Calculations on a Cr atom (bonded to 6 C) of intact adsorbed Cr(CO)6 on bare NiSi(010), in the setting Pnma, whose b is the shortest axis (coverage 0.89 per nm²) with PBEsol ΔSCF on r²SCAN+rVV10 geometries (remark: not checked against measurements; the thin slab distorts; the surface is metastable, as it has a lower form; at best metastable, as a reacted form is lower; less sure for a transition metal in a compound) yield a shift in Cr 2p3/2 core ionisation energy (binding energy plus adsorbate-free surface work function) relative to chromium attached to 6 C in Cr(CO)6 gas of -2.51 eV.